Computed values

Compound & Space group & Case & Functional & Remark & Result \\
\hline
MgZrAl & - & (10-10)-oriented slab, about 14 Å thick (on the ordered crystal's own axes) & DFT (PBEsol) & doubtful: the average over energy may be far from the value at the Fermi level itself, and can even change the other way & D(E) averaged from about 0.2 eV below to about 0.2 eV above E_F 0.811 states/eV per atom \\
MoCr4 & I4/m & (101) surface, 10.6 Å film & r²SCAN+rVV10 & - & D(E) averaged from about 0.2 eV below to about 0.2 eV above E_F 0.906 states/eV per atom \\
Nb2IrSi2(100) surface & P4/mbm & 12.2 Å film & r²SCAN+SOC & - & D(E) averaged from about 0.2 eV below to about 0.2 eV above E_F 0.575 states/eV per atom \\
Zr2Ti3Ni2 & C2/m & - & DFT-LDA & - & D(E) averaged from about 0.2 eV below to about 0.2 eV above E_F 1.245 states/eV per atom \\
TiNi2Al5(100) surface & I4/mmm & 7.8 Å film & DFT-LDA & - & D(E) averaged from about 0.2 eV below to about 0.2 eV above E_F 0.548 states/eV per atom \\
BaCoAuP(100) surface & P4/nmm & 7.6 Å film & r2SCAN meta-GGA & - & D(E) averaged from about 0.2 eV below to about 0.2 eV above E_F 0.445 states/eV per atom; highest spin magnetic moment among all atomic sites 0.001 μ_B \\
Y4SiAs2Se(100) surface & I-4m2 & 5.7 Å film & SOGGA & - & D(E) averaged from about 0.2 eV below to about 0.2 eV above E_F 0.089 states/eV per atom \\
MgIrP & Pnma & (100) surface, 6.4 Å film & HSE06 hybrid DFT & - & D(E) averaged from about 0.2 eV below to about 0.2 eV above E_F 0.434 states/eV per atom \\
ordered Mg0.8Zn0.2Y(101) surface & P4/mmm & 10.8 Å film & DFT (PBEsol) & - & D(E) averaged from about 0.2 eV below to about 0.2 eV above E_F 1.206 states/eV per atom \\
Sc2Ru3Al(100) surface & Cmmm & 8.7 Å film & rev-vdW-DF2 & doubtful & D(E) averaged from about 0.2 eV below to about 0.2 eV above E_F 0.941 states/eV per atom \\
Ta2Nb2CN3(11-20) surface & P-3m1 & 7.7 Å film & TASK & - & D(E) averaged from about 0.2 eV below to about 0.2 eV above E_F 0.383 states/eV per atom \\
CaMgCu & P4/nmm & - & HSE06 hybrid DFT & - & D(E) averaged from about 0.2 eV below to about 0.2 eV above E_F 0.496 states/eV per atom \\